r2SCAN+rVV10 with HSE06 band edges run on P31c Si3N4(10-10) on P21/c Ba3P14(010), fit 3 finished: valence band offset E_v(Si3N4) − E_v(Ba3P14) = -1.99 eV, conduction band offset E_c(Si3N4) − E_c(Ba3P14) = 1.72 eV
r2SCAN+rVV10 with HSE06 band edges run on BaZrO3 (100) (Pm-3m) covered by CaAgP (10-10) (P-62m) finished: valence band offset E_v(CaAgP) − E_v(BaZrO3) = 4.23 eV, conduction band offset E_c(CaAgP) − E_c(BaZrO3) = -0.304 eV
r2SCAN+rVV10 with HSE06 band edges run on Pnma PrScO3(100) on R-3m SrCN2(01-12) (remark: 4f levels left out) finished: valence band offset E_v(PrScO3) − E_v(SrCN2) = -1.40 eV, conduction band offset E_c(PrScO3) − E_c(SrCN2) = 0.258 eV
r2SCAN+rVV10 with HSE06 band edges run on SiSe2 (110) (Ibam) covered by TaBO4 (110) (I4_1/amd) finished: valence band offset E_v(TaBO4) − E_v(SiSe2) = -2.93 eV, conduction band offset E_c(TaBO4) − E_c(SiSe2) = -0.293 eV
r2SCAN+rVV10 with HSE06 band edges run on NdN (100) (Fm-3m) covered by TlCl (100) (Pm-3m) (remark: 4f levels left out) finished: valence band offset E_v(TlCl) − E_v(NdN) = -1.27 eV, conduction band offset E_c(TlCl) − E_c(NdN) = 0.496 eV
r2SCAN+rVV10 with HSE06 band edges run on SrO (100) (Fm-3m) covered by FeAs2 (101) (Pnnm) finished: valence band offset E_v(FeAs2) − E_v(SrO) = 2.44 eV, conduction band offset E_c(FeAs2) − E_c(SrO) = -1.01 eV
r2SCAN+rVV10 with HSE06 band edges run on InGaAs2 (112) (P-4m2) [zincblende (110)] covered by ZnSe (110) (F-43m) finished: valence band offset E_v(ZnSe) − E_v(InGaAs2) = -0.964 eV, conduction band offset E_c(ZnSe) − E_c(InGaAs2) = 0.819 eV
r2SCAN+rVV10 with HSE06 band edges run on CaF2 (111) (Fm-3m) covered by KErS2 (0001) (R-3m) (remark: 4f levels left out) finished: valence band offset E_v(KErS2) − E_v(CaF2) = 7.37 eV, conduction band offset E_c(KErS2) − E_c(CaF2) = 1.08 eV
r2SCAN+rVV10 with HSE06 band edges run on CuRhO2 (10-11) (R-3m) covered by Li2O (111) (Fm-3m) finished: valence band offset E_v(Li2O) − E_v(CuRhO2) = -0.740 eV, conduction band offset E_c(Li2O) − E_c(CuRhO2) = 3.64 eV
r2SCAN+rVV10 with HSE06 band edges run on GaAs (111)B (F-43m) covered by Bi2Se3 (0001) (R-3m) finished: valence band offset E_v(Bi2Se3) − E_v(GaAs) = -1.28 eV, conduction band offset E_c(Bi2Se3) − E_c(GaAs) = -2.36 eV
r2SCAN+rVV10 with HSE06 band edges run on F-43m AlSb(110) on Pnma BaCeO3(010), fit 4 finished: valence band offset E_v(AlSb) − E_v(BaCeO3) = 2.52 eV, conduction band offset E_c(AlSb) − E_c(BaCeO3) = 0.173 eV
r2SCAN+rVV10 with HSE06 band edges run on P-3m1 SrMg2As2(0001) on I-42d CuPN2(100) finished: valence band offset E_v(SrMg2As2) − E_v(CuPN2) = 0.376 eV, conduction band offset E_c(SrMg2As2) − E_c(CuPN2) = -1.05 eV
r2SCAN+rVV10 with HSE06 band edges run on CuGaSe2 (110) (I-42d) covered by SrTiO3 (110) (Pm-3m) finished: valence band offset E_v(SrTiO3) − E_v(CuGaSe2) = -2.71 eV, conduction band offset E_c(SrTiO3) − E_c(CuGaSe2) = -0.735 eV
r2SCAN+rVV10 with HSE06 band edges run on BaSrTi2O6 (100) (I4mm) [perovskite (110)] covered by AlInP2 (112) (P-4m2) [zincblende (110)] finished: valence band offset E_v(AlInP2) − E_v(BaSrTi2O6) = 3.04 eV, conduction band offset E_c(AlInP2) − E_c(BaSrTi2O6) = 1.93 eV
r2SCAN+rVV10 with HSE06 band edges run on I-42m Cu2CdSiTe4(110) on P-3m1 Hf2N2S(01-11) finished: valence band offset E_v(Cu2CdSiTe4) − E_v(Hf2N2S) = 0.330 eV, conduction band offset E_c(Cu2CdSiTe4) − E_c(Hf2N2S) = -0.280 eV
r2SCAN+rVV10 with HSE06 band edges run on AgCu2PS4 (010) (Pmn2_1) covered by ZrO2 (101) (P4_2/nmc) finished: valence band offset E_v(ZrO2) − E_v(AgCu2PS4) = -2.53 eV, conduction band offset E_c(ZrO2) − E_c(AgCu2PS4) = 0.672 eV